DFT results

An O atom (bonded to 2 Ga and 1 Zn at 1.83 to 2.03 Å) in amorphous In-Ga-Zn oxide (In:Ga:Zn = 1:2:1) (defect-free, quenched sample 6) was studied in LAK on r2SCAN geometries (remark: such values missed their lab check; a learned potential made the glass), where its quadrupole coupling C_Q of ¹⁷O equals 4.36 MHz.
An O atom (bonded to 1 In and 2 Zn; to 2 In and 2 Zn without the defect; 3.62 Å from the defect) at interstitial H (charge -1; as H on metal; nearest metals In at 1.9 Å, Zn at 2.0 Å, In at 2.2 Å, In at 3.0 Å and In at 3.4 Å) in a-InZnO (In:Zn = 1:1) was studied in LAK on r2SCAN geometries (remark: such values missed their lab check; a learned potential made the glass; usually not the lowest form at this charge; includes a lasting rearrangement of the glass), where its quadrupole coupling C_Q of ¹⁷O equals -2.03 MHz.
Within r2SCAN, an O atom (bonded to 2 In and 1 Zn; 3.35 Å from the defect) at interstitial H (charge -1; as H on metal; nearest metals Zn at 1.7 Å, Zn at 1.8 Å, In at 3.0 Å, Ga at 3.0 Å and In at 3.2 Å) in amorphous phase of In-Ga-Zn-O with 2:1:2 cation stoichiometry (remark: such values missed their lab check; a learned potential made the glass; usually not the lowest form at this charge) is found to have a quadrupole coupling C_Q of ¹⁷O of 5.02 MHz and a field-gradient asymmetry η of 0.45.
Within LAK on r2SCAN geometries, an O atom (bonded to 3 Ga; 3.17 Å from the defect) at an O vacancy holding one H (charge +1; as H on metal; the missing O was bonded to 2 Ga; nearest metals Ga at 1.8 Å, Ga at 2.4 Å, Zn at 2.7 Å, Ga at 2.9 Å and Zn at 3.0 Å) in amorphous phase of In-Ga-Zn-O with 1:4:1 cation stoichiometry (remark: such values missed their lab check; a learned potential made the glass; the sign means little, as η is near 1) is found to have a quadrupole coupling C_Q of ¹⁷O of -5.20 MHz.
An O atom (bonded to 2 In and 1 Zn; 3.55 Å from the defect) at interstitial H (charge -1; as a hydroxyl; nearest metals Zn at 2.6 Å, Zn at 2.6 Å, In at 2.6 Å, In at 2.6 Å and Ga at 2.7 Å) in amorphous phase of In-Ga-Zn-O with 5:1:3 cation stoichiometry was studied in HSE06 on r2SCAN geometries (remark: such values missed their lab check; a learned potential made the glass; metals trap two of the electrons, and in HSE06 such forms are almost never as stable as charge +1; includes a lasting rearrangement of the glass), where its quadrupole coupling C_Q of ¹⁷O equals 5.79 MHz.
Within LAK on r2SCAN geometries, an O atom (bonded to 2 In and 2 Zn at 1.94 to 2.24 Å) in a-InZnO (In:Zn = 5:1) (defect-free, melt-quenched sample 7) (remark: such values missed their lab check; a learned potential made the glass) is found to have a quadrupole coupling C_Q of ¹⁷O of -1.72 MHz.
Within LAK on r2SCAN geometries, an O atom (bonded to 3 Ga; 3.38 Å from the defect) at an O vacancy with two H 3.4 and 5.8 Å away (charge +2; as one H on metal and a hydroxyl; the missing O was bonded to 2 Ga and 1 Zn; the metals nearest to the vacant site are Ga at 1.7 Å, Ga at 2.0 Å, Zn at 2.2 Å, Ga at 3.3 Å and Zn at 3.4 Å) in amorphous Ga-Zn oxide (Ga:Zn = 2:1) (remark: such values missed their lab check; a learned potential made the glass; includes a lasting rearrangement of the glass) is found to have a quadrupole coupling C_Q of ¹⁷O of 5.38 MHz.
Within r2SCAN, an O atom (bonded to 3 In and 1 Ga; to 3 In without the defect; 2.46 Å from the defect) at interstitial H (charge -1; as H on metal; nearest metals Ga at 1.5 Å, Ga at 1.7 Å, Ga at 2.9 Å, In at 3.0 Å and In at 3.3 Å) in a-InGaO (In:Ga = 1:1) (remark: such values missed their lab check; a learned potential made the glass; usually not the lowest form at this charge) is found to have a quadrupole coupling C_Q of ¹⁷O of 3.14 MHz and a field-gradient asymmetry η of 0.03.